| Crystal | Symmetry | Method | Result |
|---|---|---|---|
| LuCuSi | P63/mmc | DFT-r2SCAN | unscreened plasma energy of free electrons 3.30 eV; least unscreened plasma energy over polarisations 2.57 eV; lowest plasmon 16.18 eV; plasmonic quality −ε1/ε2 at 633 nm 0.47; sunlight absorbed by an opaque piece 43 %; daylight through a 10 nm film 35 % |
| LiHgPu2O8 | Cmmm | r²SCAN+U | sizes of spin moments (with spin-orbit coupling, Pu) 1.36 μB; sizes of spin moments (with spin-orbit coupling, O) 0.10 μB; net spin moment (with spin-orbit coupling) 2.79 μB per formula unit |
| CuOs2F12 | P-1 | r²SCAN+rVV10 | cohesive energy with spin-orbit coupling 4.06 eV/atom |
| ZnGa2Se2S2 | C2 | DFT-r2SCAN | field gradient Vzz (S) -10.4 ×10²¹ V/m²; field gradient's asymmetry (S) 0.46; quadrupole coupling size (S) 17.4 MHz; highest NQR line (S) 9.01 MHz |